DFT results

Crystal	System	Functional	Remark	Relative enthalpy ΔH at 298 K (isolated reactants taken as zero) [kJ mol⁻¹]
ligand-exchange intermediate for IrCl3(g) + Al(CH3)3(g) → Ir(CH3)Cl2(g) + Al(CH3)2Cl(g)	triplet, with both the old and the new bonds, off the path	ωB97M-V//ωB97X-D3(BJ)	not checked against measurements; strong spin-orbit coupling is left out	-182.8
entrance-channel complex of the gas-phase MoOCl$_{4}$ + AlH$_{3}$ → MoH(O)Cl$_{3}$ + AlH$_{2}$Cl exchange reaction	spin multiplicity 1	PBE0-D3(BJ)//ωB97X-D3(BJ)	not checked against measurements	-76.5
the reactant complex of the gas-phase ligand exchange MoH2Cp2 + AlH3 → MoH3Cp + AlH2Cp	singlet	r2SCAN-D4//ωB97X-D3(BJ)	not checked against measurements	-96.7
intermediate of the gas-phase oxidative addition CoCp(CO) + Si2H6 → Co(SiH3)2Cp(CO)	2S + 1 = 3, old and new bonds coexisting	PW6B95-D3(BJ)//ωB97X-D3(BJ)	not checked against measurements	-37.6
intermediate in the gas-phase ligand-exchange reaction TiI4 + Al(C2H5)3 → Ti(C2H5)I3 + Al(C2H5)2I	singlet state, old and new bonds both present	PBE0-D3(BJ)//ωB97X-D3(BJ)	not checked against measurements	-49.9
the product complex of the gas-phase abstraction MoI4 + H → MoI3 + HI	quartet	ωB97M-V//ωB97X-D3(BJ)	not checked against measurements	-119.7
product complex of the gas-phase reaction Si(CH3)3(OCH3) + Si(NH2)4 → Si(CH3)3(NHSi(NH2)3) + CH3OH	singlet; second reactant: a molecular model of an amino group; surface modeled: silicon nitride	r2SCAN-D4//ωB97X-D3(BJ)	not checked against measurements	6.2
an intermediate of the gas-phase ligand exchange MoOF4 + AlH(CH3)2 → MoH(O)F3 + Al(CH3)2F	singlet, with both the old and the new bonds	PBE0-D3(BJ)//ωB97X-D3(BJ) (ωB97X-V for some structures)	not checked against measurements	-141.6